| Formula | System | Theory | Shortest scandium–chlorine distance [Å] | d(Sc–N) [Å] |
|---|---|---|---|---|
| gaseous ScCl3(NCMe)⁻ | doublet, rearranged, anion of: (acetonitrile)trichloroscandium | ωB97X-D3(BJ) | 2.374 | 2.167 |